r2SCAN run on Sc4GaSnN2 (P-6m2) finished: mean Bader basin volume (Sc) = 10.7 Å³, mean Bader basin volume (Ga) = 27.7 Å³, mean Bader basin volume (Sn) = 30.4 Å³, mean Bader basin volume (N) = 14.9 Å³
r²SCAN+U shifted to the HSE06 gap run on V3O7 (P21) finished: computed onset above band gap = 0.10 eV, onset of direct absorption at 10 per μm = 2.36 eV, direct absorption at 589 nm = 4.2 per μm, efficiency of an ideal solar cell 0.5 μm thick by direct absorption = 21.2 %
r2SCAN run on CoRuRh2Ir4 (P2/m, No. 10) finished: plasma frequency = 5.62 eV, rms Fermi velocity = 4.05 ×10⁵ m/s, resistivity times mean free path = 7.11 ×10⁻¹⁶ Ω m², lowest plasma frequency = 4.15 eV, highest plasma frequency = 7.25 eV, resistivity times mean free path along best axis = 4.64 ×10⁻¹⁶ Ω m²
r2SCAN run on Mg4In5Sn (P4/mmm, No. 123) finished: nearest neighbours (Mg–In) = 3.15 Å, nearest neighbours (Sn–Sn) = 3.24 Å
r2SCAN run on NiAs-type CuSn (P63/mmc, No. 194) finished: width of hyperbolic range = 0.00 eV, mean interband ε2 from 800 to 2500 nm = 39
r²SCAN+SOC run on AgIn2AsTe2 (I-4m2, No. 119) finished: r2SCAN gap with the coupling = 0.00 eV
r2SCAN run on Cu2O(SeO3)-II finished: distance to the next valence band of its spin = 0.05 eV
r2SCAN run on Rb2FeTe3O12 (R-3m) finished: electrons per atom (filled shells, Rb 4p) = 6.0, band centre from the valence band top (filled shells, Rb 4p) = -9.20 eV, electrons per atom (filled shells, Fe 3d) = 5.7, band centre from the valence band top (filled shells, Fe 3d) = -4.62 eV, electrons per atom (filled shells, Te 5s) = 0.7, band centre from the valence band top (filled shells, Te 5s) = -10.67 eV
r2SCAN run on Sc4TiN4 (I4/m, No. 87) finished: shear modulus = 124 GPa, Young's modulus = 301 GPa, Poisson ratio = 0.22, density = 4.26 g/cm³, hydrostatic bulk modulus = 178 GPa, universal anisotropy index = 0.07
r2SCAN run on Y3RuGa (Fmmm, No. 69) finished: volume = 23.8 Å³/atom
r²SCAN+rVV10 run on WSe2 (P-6m2, No. 187) finished: gap slope with pressure = -97.6 meV/GPa, computed gap slope with log volume = 3.41 eV, computed least direct gap slope with log volume = -0.79 eV, hydrostatic bulk modulus = 34.9 GPa; vs observed: WSe2 (P63/mmc): bulk modulus 72 GPa
r²SCAN shifted to the HSE06 gap run on Ba2NiH4 (C2/c, No. 15) finished: refractive index at 589 nm (nearly perpendicular to the ab plane) = 2.96, refractive index at 589 nm (along b) = 3.07, refractive index at 589 nm (at 5° from a) = 3.07
r²SCAN+rVV10 run on ThBr3Cl (C2/m, No. 12) finished: mean electron mass = 3.90 m_e
r2SCAN run on lead vanadate fluorapatite (Pb5V3O12F) finished: mean electron mass = 3.90 m_e
r2SCAN run on Pd3Cu2Au4 (C2/m, No. 12) finished: nearest neighbours (Cu–Au) = 2.67 Å, nearest neighbours (Pd–Cu) = 2.71 Å, nearest neighbours (Pd–Au) = 2.73 Å
r2SCAN run on MnFeRh4Ga2 (P4/mmm, No. 123) finished: log moment slope with log volume = 0.25, hydrostatic bulk modulus = 210 GPa
r2SCAN run on U2Mo3Si4 (P21/c, No. 14) (remark: metallic, and in good metals electrons carry most of the heat) finished: bulk over shear modulus = 1.75, longitudinal sound speed = 5.48 km/s, transverse sound speed = 3.12 km/s, mean sound speed = 3.47 km/s, Debye temperature = 403 K, minimum lattice thermal conductivity = 0.99 W/(m K)
r²SCAN+SOC run on C10H16ClN (P21, No. 4) finished: r2SCAN gap with the coupling = 4.70 eV
r²SCAN+rVV10 run on Ba2Ac2S5 (Cmce, No. 64) finished: electron mass (along c) = 0.56 m_e, electron mass (along b) = 0.73 m_e, electron mass (along a) = 3.7 m_e
r2SCAN run on Ti2Ag (I4/mmm, No. 139) finished: bulk modulus = 121 GPa
r2SCAN run on Sc3Ir2PdSn3 (P-62m) finished: plasma frequency = 2.26 eV, rms Fermi velocity = 4.58 ×10⁵ m/s, resistivity times mean free path = 49.1 ×10⁻¹⁶ Ω m², lowest plasma frequency = 1.46 eV, highest plasma frequency = 3.32 eV, resistivity times mean free path along best axis = 26.8 ×10⁻¹⁶ Ω m²
r²SCAN+rVV10 shifted to the HSE06 gap run on C6H12Li2O12S2 (P-1) finished: refractive index at 589 nm (at 48° from a) = 1.55, refractive index at 589 nm (at 19° from b) = 1.79, refractive index at 589 nm (at 46° from c) = 1.81
r2SCAN run on La2PdAu (P21/m, No. 11) finished: states at Fermi level with spin-orbit coupling = 0.87 per eV per atom
r2SCAN run on Ti4Co3Ir (R-3m) finished: net moment = 0.45 μB/atom
r²SCAN+rVV10 run on La4Bi2SbN2 (C2/m) finished: mean Bader basin volume (La) = 23.3 Å³, mean Bader basin volume (Bi) = 46.6 Å³, mean Bader basin volume (Sb) = 37.9 Å³, mean Bader basin volume (N) = 17.3 Å³
r2SCAN run on skutterudite CeRu4P12 finished: net moment = 0.00 μB/atom
r2SCAN run on Ti6CS2 (C2/m, No. 12) finished: colour CIELAB (L*) = 78, colour CIELAB (a*) = 0.00, colour CIELAB (b*) = 3, colour CIELAB (C*) = 3
r2SCAN run on ThNiPH (P4/nmm, No. 129) finished: absorption of a small sphere in water (400 to 700 nm) = 17 μm²/μm³, absorption of a small sphere in water (700 to 1350 nm) = 2.4 μm²/μm³
r2SCAN run on YBi2Cu2O4Se2 (I4/mmm, No. 139) finished: quadrupole coupling size (O) = 3.99 MHz, highest NQR line (O) = 1.06 MHz, field gradient Vzz (Se) = -6.41 ×10²¹ V/m², field gradient's asymmetry (Se) = 0.00
r²SCAN+rVV10 run on CsLa2AgS4 (Cmcm) finished: energy above hull = 0.0 meV/atom, cohesive energy = 5.02 eV/atom, density = 4.78 g/cm³
r2SCAN run on Au6Ga2Sb (C2/m, No. 12) finished: colour CIELAB (L*) = 90, colour CIELAB (a*) = 0.00, colour CIELAB (b*) = 4, colour CIELAB (C*) = 4
HSE06 run on ThSbTe (P4/nmm, No. 129) finished: computed band gap = 0.00 eV